formula  case  functional  remark  net s spin on the atom (in its PAW sphere) [electrons]  net p spin on the atom (in its PAW sphere) [electrons]  net d spin on the atom (in its PAW sphere) [electrons]
low-density amorphous InGaZnO4 (5.24 g/cm³)  In atom (neighbours O at 2.08, 2.12 and 2.14 Å; nearest metal Zn at 3.08 Å; 2.92 Å from the defect) with the most spin in its sphere at an O vacancy holding one H (charge 0; as H on metal; the missing O was bonded to 2 Ga and 1 Zn; nearest metals Ga at 1.8 Å, Ga at 1.8 Å, In at 3.0 Å, Zn at 3.1 Å and Zn at 4.0 Å)  LAK on r2SCAN geometries  a learned potential made the glass; this form is never the stable one in HSE06  0.231  0.106  -0.011
gallium zinc oxide (amorphous, 5 Ga per 1 Zn)  Ga atom (neighbours O at 1.80, 1.83, 1.85 and 1.86 Å; nearest metal Ga at 3.12 Å; 4.22 Å from the defect) at an O vacancy holding one H (charge 0; as H on metal; the missing O was bonded to 3 Ga and 1 Zn; nearest metals Ga at 1.6 Å, Ga at 1.9 Å, Ga at 2.0 Å, Zn at 2.6 Å and Ga at 3.5 Å)  r²SCAN  a learned potential made the glass; this form is never the stable one in HSE06  0.005  0.004  0.001
amorphous Ga2O3  Ga atom (neighbours O at 1.81, 1.85, 1.86 and 1.86 Å; nearest metal Ga at 2.76 Å; 4.61 Å from the defect) at an O vacancy holding one H (charge 0; as H on metal; the missing O was bonded to 3 Ga; nearest metals Ga at 1.7 Å, Ga at 2.5 Å, Ga at 2.7 Å, Ga at 3.2 Å and Ga at 3.7 Å)  HSE06 on r2SCAN geometries  a learned potential made the glass; this form is never the stable one in HSE06  0.002  0.002  0.001
gallium zinc oxide (amorphous, 2 Ga per 1 Zn)  Zn atom (neighbours O at 1.95, 1.99 and 2.01 Å; H at 1.76 Å; nearest metal Ga at 3.00 Å; 1.76 Å from the defect) at an O vacancy holding one H (charge 0; as H on metal; the missing O was bonded to 2 Ga and 1 Zn; nearest metals Ga at 1.8 Å, Zn at 2.0 Å, Ga at 2.4 Å, Ga at 2.6 Å and Zn at 3.2 Å)  r²SCAN  a learned potential made the glass; it may ionize in a larger cell; this form is never the stable one in HSE06  0.015  0.018  0.007